Calculations on a single Si adatom on Si(100)-(2×1), with one Cl on each dimer atom with rev-vdW-DF2 (remark: the same calculation in r2SCAN+rVV10 missed its lab check on barriers; the adatom is metastable, as it's lower once it enters or rearranges the surface; it may sink or react before it hops) yield an adatom migration barrier for hopping in the most favorable direction of 0.495 eV and an activation energy for adatom hopping in the second easiest direction of 1.410 eV.
With RPBE, we obtain for isolated Cu_ad on pseudomorphic Cu_2ML/Mo(110) (remark: not checked against measurements; the search for paths was incomplete; a lower route may have been missed; it may sink or react before it hops; the adatom is partly embedded, or the surface buckles under it; the added element's arrangement is assumed) an adatom migration barrier for hopping in the most favorable direction of 0.163 eV, an activation energy for adatom hopping in the second easiest direction of 0.164 eV and an exchange diffusion barrier with a surface atom of 0.146 eV.
Calculations on a single Ni atom adsorbed on Os(0001) with r²SCAN+rVV10 (remark: this method missed its lab check on barriers) yield an adatom migration barrier for hopping in the most favorable direction of 0.374 eV.
With rev-vdW-DF2, we obtain for a single C adatom on monolayer h-BN (remark: the same calculation in r2SCAN+rVV10 missed its lab check on barriers; the adatom is metastable, as it's lower once it enters or rearranges the surface; assumes that the spin changes freely along the path) an adatom migration barrier for hopping in the most favorable direction of 0.417 eV.
With GGA-PBEsol, we obtain for a single Ta adatom on Re(0001) (remark: the same calculation in r2SCAN+rVV10 missed its lab check on barriers) an adatom migration barrier for hopping in the most favorable direction of 0.240 eV.
Calculations on the Ru adatom on single-layer 1T-PtS₂ with rev-vdW-DF2 (remark: the same calculation in r2SCAN+rVV10 missed its lab check on barriers; the adatom is metastable, as it's lower once it enters or rearranges the surface; it may sink or react before it hops; assumes that the spin changes freely along the path; functionals disagree on its spin) yield an adatom migration barrier for hopping in the most favorable direction of 0.800 eV.
Calculations on a single N adatom on Zn(0001) with r²SCAN+rVV10 (remark: this method missed its lab check on barriers) yield an adatom migration barrier for hopping in the most favorable direction of 0.546 eV.
With RPBE, we obtain for one Mo atom adsorbed on two Ag monolayers grown pseudomorphically on Pt(111) (remark: not checked against measurements; the added element's arrangement is assumed) an adatom migration barrier for hopping in the most favorable direction of 0.008 eV.
Calculations on a single Co adatom on Cu(110) under 3% of biaxial compression with r²SCAN+rVV10 (remark: not checked against measurements) yield an adatom migration barrier for hopping in the most favorable direction of 0.223 eV, an activation energy for adatom hopping in the second easiest direction of 1.350 eV and an exchange diffusion barrier with a surface atom of 0.240 eV.
Calculations on an isolated Mn adatom on NH-terminated TiN(111) (1 ML NH on the sites of the next N layer) with rev-vdW-DF2 (remark: the same calculation in r2SCAN+rVV10 missed its lab check on barriers; functionals disagree on its spin; an idealized termination) yield an adatom migration barrier for hopping in the most favorable direction of 0.780 eV.
With RPBE, we obtain for a single Co adatom on Au(111) under 1.5% of biaxial compression (remark: not checked against measurements) an adatom migration barrier for hopping in the most favorable direction of 0.070 eV.
With r²SCAN+rVV10, we obtain for an isolated N adatom on the bare TaC(100) surface (remark: this method missed its lab check on barriers) an adatom migration barrier for hopping in the most favorable direction of 1.391 eV.
Calculations on a single Co adatom on Ir(111) under 3% of biaxial compression with r²SCAN+rVV10 (remark: not checked against measurements) yield an adatom migration barrier for hopping in the most favorable direction of 0.167 eV.
Calculations on a single Fe adatom on Nb(110) with r²SCAN+rVV10 (remark: this method missed its lab check on barriers; functionals disagree on its spin) yield an adatom migration barrier for hopping in the most favorable direction of 0.286 eV.
With rev-vdW-DF2, we obtain for an adsorbed Hf monomer on clean W₂N(001) in the tetragonal β-Mo₂N-type phase (remark: the same calculation in r2SCAN+rVV10 missed its lab check on barriers; the adatom is metastable, as it's lower once it enters or rearranges the surface; it may sink or react before it hops; the surface is metastable, as it has a lower form) an adatom migration barrier for hopping in the most favorable direction of 0.997 eV.
With r²SCAN+rVV10, we obtain for a single Ta adatom on Hf(0001) (remark: this method missed its lab check on barriers; the slab's magnetism may be an artefact) an adatom migration barrier for hopping in the most favorable direction of 0.078 eV.
Calculations on the Ga adatom on single-layer 1T-ZrS₂ with r²SCAN+rVV10 (remark: this method missed its lab check on barriers; may depend on the cell and k-mesh) yield an adatom migration barrier for hopping in the most favorable direction of 0.143 eV.
Calculations on Au/Al(111) (single adatom, 1.5% biaxial compression) with r²SCAN+rVV10 (remark: not checked against measurements) yield an adatom migration barrier for hopping in the most favorable direction of 0.128 eV and an exchange diffusion barrier with a surface atom of 0.689 eV.
Calculations on a single Pt adatom on monolayer MoTe₂ with GGA-PBEsol (remark: the same calculation in r2SCAN+rVV10 missed its lab check on barriers) yield an adatom migration barrier for hopping in the most favorable direction of 0.709 eV.
Calculations on a single Ti adatom on bare W-terminated WC(0001) with rev-vdW-DF2 (remark: the same calculation in r2SCAN+rVV10 missed its lab check on barriers) yield an adatom migration barrier for hopping in the most favorable direction of 0.123 eV.
Calculations on a single Nb atom adsorbed on Rh(111) with RPBE (remark: the same calculation in r2SCAN+rVV10 missed its lab check on barriers) yield an adatom migration barrier for hopping in the most favorable direction of 0.362 eV.
With RPBE, we obtain for a single Ta atom adsorbed on Ru(101̄0) (remark: the same calculation in r2SCAN+rVV10 missed its lab check on barriers; the slab's magnetism may be an artefact) an adatom migration barrier for hopping in the most favorable direction of 0.294 eV, an activation energy for adatom hopping in the second easiest direction of 1.248 eV and an exchange diffusion barrier with a surface atom of 1.641 eV.
Calculations on a single Rh adatom on monolayer MoSe₂ with r²SCAN+rVV10 (remark: this method missed its lab check on barriers) yield an adatom migration barrier for hopping in the most favorable direction of 0.849 eV.
Calculations on the Ge adatom on single-layer 1T-PtSe₂ with rev-vdW-DF2 (remark: the same calculation in r2SCAN+rVV10 missed its lab check on barriers) yield an adatom migration barrier for hopping in the most favorable direction of 0.675 eV.
Calculations on a single Hf adatom on Ag(100) with GGA-PBEsol (remark: the same calculation in r2SCAN+rVV10 missed its lab check on barriers) yield an adatom migration barrier for hopping in the most favorable direction of 0.775 eV and an exchange diffusion barrier with a surface atom of 0.363 eV.
Calculations on a single Mg adatom on bare cubic TaN(100), distorted with RPBE (remark: the same calculation in r2SCAN+rVV10 missed its lab check on barriers; a soft, vacancy-free slab, unlike the real crystal) yield an adatom migration barrier for hopping in the most favorable direction of 0.281 eV and an activation energy for adatom hopping in the second easiest direction of 0.349 eV.
Calculations on an isolated Mn adatom on the bare TiC(100) surface with RPBE (remark: the same calculation in r2SCAN+rVV10 missed its lab check on barriers; functionals disagree on its spin) yield an adatom migration barrier for hopping in the most favorable direction of 0.186 eV.
Calculations on a single W adatom on monolayer 1T-HfSe2 with rev-vdW-DF2 (remark: the same calculation in r2SCAN+rVV10 missed its lab check on barriers) yield an adatom migration barrier for hopping in the most favorable direction of 0.954 eV.
With RPBE, we obtain for a single Zr atom adsorbed on Ta(110) (remark: the same calculation in r2SCAN+rVV10 missed its lab check on barriers) an adatom migration barrier for hopping in the most favorable direction of 0.286 eV.
Calculations on a single N adatom on monolayer WS₂ with rev-vdW-DF2 (remark: the same calculation in r2SCAN+rVV10 missed its lab check on barriers; the adatom is metastable, as it's lower once it enters or rearranges the surface; it may sink or react before it hops; the saddle lies beneath the surface) yield an adatom migration barrier for hopping in the most favorable direction of 1.468 eV.
Calculations on a single Pt adatom on monolayer MoS2 under 3% of biaxial tension with r²SCAN+rVV10 (remark: this method missed its lab check on barriers) yield an adatom migration barrier for hopping in the most favorable direction of 0.669 eV.
With r²SCAN+rVV10, we obtain for isolated Pd_ad on pseudomorphic Pd_2ML/W(110) (remark: not checked against measurements; the added element's arrangement is assumed) an adatom migration barrier for hopping in the most favorable direction of 0.470 eV and an exchange diffusion barrier with a surface atom of 0.907 eV.